Simulation summary

1. CoAl₂Si₂ [C2/m], (010) surface plane, 3.7 Å thick film: r2SCAN calculated band gap 0.0 eV
2. ZnSnSbBi [R3m], (11-20) surface plane, 6.8 Å thick film: EV93 electronic DOS in a window of about ±0.2 eV centered on the Fermi energy 0.595 states/eV per atom
3. In₂AlNAs₂ [P3m1], (11-20) surface plane, 5.9 Å thick film: HSEsol (remark: doubtful: it includes the strain energy of another functional's geometry) specific surface energy 0.7 J/m2
4. Cs2SrCdAs2 [P-4m2], neutral Ar interstitial, 48-atom cell, from the pure elements: PBEsol formation energy E_f 1.1 eV
5. Ca₃Pd₂Ag₇ [R-3m]: PET-OMat-S (machine-learned potential) heat of formation -0.3 eV atom⁻¹
6. SrCuBiSe3 [P-1], neutral Bi-on-Sr antisite, 36-atom cell, from the pure elements: r2SCAN formation energy E_f 4.8 eV
7. Y₆ZnGeN₈ [P-42m], neutral Y self-interstitial, vs. pure elements, 32 atoms/cell: r2SCAN formation energy E_f -1.1 eV
8. LaScSe2, (11-20) film, about 12 Å thick (on the ordered crystal's own axes): PBEsol calculated band gap 0.0 eV
9. PtIn₂, (101)-oriented film, ~11 Å thick, outermost In replaced by Cd: PBEsol work function 4.4 eV
10. Nb₃V [Fm-3m]: HLE17 electronic DOS in a window of about ±0.2 eV centered on the Fermi energy 1.784 states/eV per atom, mean magnitude of the group velocity on the Fermi surface 3.862 10⁵ m/s
11. HfZr₂S₄Se₂ [P-3m1]: r2SCAN+D3(BJ) a-axis lattice constant 3.695 angstrom, unit cell dimension c 17.91 angstrom
12. CaMg₅P₄ [P-3m1], neutral missing Mg atom (site 1 of 3), vs. pure elements, 40 atoms/cell: HSE06 (remark: doubtful: it includes the strain energy of another functional's geometry) formation energy E_f 4.2 eV
13. Hf₃Ti₂W₃C₄ [P3m1], neutral C self-interstitial, vs. pure elements, 48 atoms/cell: PET-OMat-S (machine-learned potential) formation energy E_f -2.2 eV
14. Ba₂MgSi₂O₇ [C2/c], Fe atom occupying a Si lattice site, 1 out of 8: optB88-vdW (remark: doubtful) calculated max. energy gap near EF 1.204 eV [observed: Ba2MgSi2O7 (phase not stated): band gap 7.44 eV (approximate, host of Eu-doped phosphor, photoluminescence excitation)]
15. Nb3Co [Pm-3n]: PBEsol electronic DOS in a window of about ±0.4 eV centered on the Fermi energy 1.046 states/eV per atom
16. Ti₄SnTe₈ [R-3m], neutral missing Ti atom (site 2 of 2), vs. pure elements, 26 atoms/cell: PBEsol (remark: doubtful) formation energy E_f 3.1 eV